DFT results

When MnGeO2(BO3) (No. 2) is calculated with r2SCAN+U, the theoretical density is 4.94 g/cc and the formation energy ΔE_cp relative to the most competing phases is 24 meV per atom. When Ti5Si2O (No. 55) is calculated with r²SCAN, the theoretical density is 4.61 g/cc, the formation energy ΔE_cp relative to the most competing phases is 111 meV per atom, the cohesive energy is 5.61 eV atom⁻¹ and the total density of states (TDOS) at E_F is 0.58 per eV per atom. When LiBe4P3 (No. 107) is calculated with r²SCAN, the theoretical density is 1.97 g/cc, the formation energy ΔE_cp relative to the most competing phases is 46 meV per atom and the cohesive energy is 3.78 eV atom⁻¹. We ran r2SCAN+rVV10 on Ti4CO2 (No. 160) and found that its theoretical density is 5.08 g/cc, its formation energy ΔE_cp relative to the most competing phases is 124 meV per atom, its cohesive energy is 6.63 eV atom⁻¹ and its total density of states (TDOS) at E_F is 0.42 per eV per atom. We ran r2SCAN+rVV10 on BiSnF5 (C2/m) and found that its theoretical density is 6.20 g/cc, its formation energy ΔE_cp relative to the most competing phases is 85 meV per atom and its cohesive energy is 3.98 eV atom⁻¹. We ran r2SCAN+rVV10 on Zr2Te5 (No. 12) and found that its theoretical density is 6.88 g/cc, its formation energy ΔE_cp relative to the most competing phases is 14 meV per atom, its cohesive energy is 4.41 eV atom⁻¹ and its total density of states (TDOS) at E_F is 0.20 per eV per atom. When Mn2Ni2GeSi (No. 26) is calculated with r²SCAN, the theoretical density is 7.22 g/cc, the formation energy ΔE_cp relative to the most competing phases is 9 meV per atom, the cohesive energy is 4.47 eV atom⁻¹ and the total density of states (TDOS) at E_F is 0.33 per eV per atom. We ran r²SCAN on Ta3Mo3C (P4/nmm) and found that its theoretical density is 13.13 g/cc, its formation energy ΔE_cp relative to the most competing phases is 124 meV per atom, its cohesive energy is 7.17 eV atom⁻¹ and its total density of states (TDOS) at E_F is 0.40 per eV per atom. When CaMnAl2O6 (No. 151) is calculated with r2SCAN+U, the theoretical density is 3.57 g/cc and the formation energy ΔE_cp relative to the most competing phases is 10 meV per atom. When YScO2(O2) (No. 2) (NSP calculation) is calculated with r²SCAN, the theoretical density is 4.70 g/cc and the cohesive energy is 6.42 eV atom⁻¹. We ran r2SCAN+rVV10 on Al2ZrS5 (No. 11) and found that its theoretical density is 2.88 g/cc, its formation energy ΔE_cp relative to the most competing phases is 67 meV per atom and its cohesive energy is 5.00 eV atom⁻¹. We ran r²SCAN on Sr3WCr2MnCu2 (P-3m1) and found that its theoretical density is 5.11 g/cc, its formation energy ΔE_cp relative to the most competing phases is 58 meV per atom, its cohesive energy is 3.47 eV atom⁻¹ and its total density of states (TDOS) at E_F is 0.53 per eV per atom. We ran r2SCAN+rVV10 on NH4CuF3 (Fdd2) and found that its theoretical density is 2.99 g/cc, its formation energy ΔE_cp relative to the most competing phases is 30 meV per atom and its cohesive energy is 3.56 eV atom⁻¹. We ran r2SCAN+rVV10 on SnSb2O7 (No. 14) and found that its theoretical density is 6.80 g/cc, its formation energy ΔE_cp relative to the most competing phases is 2 meV per atom and its cohesive energy is 4.53 eV atom⁻¹. When Cu3WSe5 (P-3) is calculated with r2SCAN+rVV10, the theoretical density is 7.16 g/cc, the formation energy ΔE_cp relative to the most competing phases is 55 meV per atom, the cohesive energy is 4.09 eV atom⁻¹ and the total density of states (TDOS) at E_F is 0.21 per eV per atom. We ran r2SCAN+rVV10 on In2GeSe2 (R3m) and found that its theoretical density is 5.43 g/cc, its formation energy ΔE_cp relative to the most competing phases is 4 meV per atom and its cohesive energy is 3.47 eV atom⁻¹.